Compound, Space group, Case, Method, Remark, Result
Ga-site Mg near the a-HfO2/a-InGaZnO4 interface, -, 3.1 Å into the a-InGaZnO4 from interface 1, HSE06, one site in one model; a metastable level; the glass itself may hold the carrier; involves a charge at which the stack's own anions bond to each other; this method missed its lab check, (+1/0) charge transition level above the VBM of amorphous InGaZnO4 1.81 eV
"IrCl(CO)3/IrSi(011) (b < a < c setting, Si-terminated) with 19.1 Ir/nm² preadsorbed", -, periodic surface cell of 1.57 square nanometres, RPBE//rev-vdW-DF2, the same calculation in rev-vdW-DF2 missed its lab check on clean surfaces; an adsorbed state may be short-lived; it may split as it lands, ΔE_ads (negative for stable adsorption) -1.96 eV
amorphous SiO_x (x = 1.5) in a supercell of composition Si44O66, -, "reaction Si-Si + HCl → Si-Cl + H-Si of one molecule with one Si-Si bond, one 2.3 Å bond screened for low saddle-point energy, nearest neighbours 2 O plus 2 Si for the attacked Si and 3 O plus 1 Si for the leaving Si, whose remaining bonds lie 107°, 108° and 116° from this one", r2SCAN on r2SCAN+rVV10 geometries, the same calculation in r2SCAN+rVV10 missed its lab check on reaction energies; the glass is a bond-switching model, "reaction energy ΔE referenced to the isolated molecule and the bare glass, negative if favorable 0.02 eV"
ordered Mg0.5Zn0.5Se, #115, "Be-on-Mg substitution, alloy with an ordered atomic arrangement", r2SCAN+rVV10 with HSE06 band edges, -, only stable charge state q 0.00 e